Simulation summary

NiGe2 (100) surface (Cmce, No. 64), slab: large / DFT-r2SCAN / adsorption energy E_ads of N at the r2SCAN level: 0.59 eV / adsorption energy E_ads of O at the r2SCAN level: 0.40 eV / E_ads(N) − E_ads(O) (r2SCAN): 0.187 eV
ordered Mg0.5Zn0.5S (I-42d, No. 122) / DFT-r2SCAN / mean atomic volume: 21.1 Å3/atom
In2TeS2 (I4_1md, No. 109) / r2SCAN with spin-orbit coupling / Rashba-like share of the spin pattern at the bottom of the conduction band (r2SCAN meta-GGA): 100 % / uniaxial spin fraction at the CB edge (r2SCAN): 50 % / overall single-axis fraction of the CBM spin texture (r2SCAN): 50 % / valence-band-edge valley splitting calculated with r²SCAN: 0.000 meV
Ca3Ga3NbSi2O14 (P321, No. 150) / DFT-r2SCAN / mean atomic volume: 12.3 Å3/atom
UHf4N5 (10-14) surface (R-3m, No. 166) / DFT-r2SCAN / surface energy γ: 2.18 J/m^2
Ce7Rh3 (P63mc) / DFT-r2SCAN / heat of formation: -0.49 eV atom⁻¹
NbNi (R-3m, No. 166) / r2SCAN+rVV10 / shear modulus of elasticity: 99 GPa / Young's modulus of elasticity: 257 GPa [measured: NbNi (amorphous): Young's modulus = 132 GPa (298 K)]
Ga2SiSe (I-42d) / G₀W₀@r2SCAN (with r2SCAN's spin-orbit coupling added) / minimum vertical band gap from one-shot GW with spin-orbit coupling: 1.94 eV / calculated minimum direct gap minus fundamental gap from G0W0 with spin-orbit coupling: 0.11 eV
Mg2V4O9 (Cc, No. 9) / r2SCAN+U / heat of formation: -2.64 eV atom⁻¹
Zr3VFe8 (R3m, No. 160) / DFT-r2SCAN / average vacancy-set energy: 2.27 eV
Mg6SiO8 (Fm-3m), neutral Si vacancy, Si-rich / DFT-r2SCAN / formation enthalpy: 13.82 eV
Zr5As2Te4 (R-3m, No. 166) / r2SCAN+D4 / magnetic moment: 0.00 Bohr magnetons per atom
ZnInAlO4 (Imma, No. 74) / DFT-HSE06 / calculated minimum vertical gap between the valence and conduction bands: 3.87 eV
Ti5Si4 (P4_12_12, No. 92), dilute Pd dopant / DFT-r2SCAN / dissolution energy of palladium: -0.35 eV / solution energy of Pd referenced to its chemical potential at saturation: 0.67 eV / ΔV_rel(Pd): -2.8 Å³
DyCoSi2 (Cmcm, No. 63) / DFT-r2SCAN (remark: 4f moments left out) / magnetic moment: 0.00 Bohr magnetons per atom
ZrSi2-type HfSi2 / RPA on RPBE's orbitals, for r2SCAN's lowest face / RPA surface energy: 1.58 J/m^2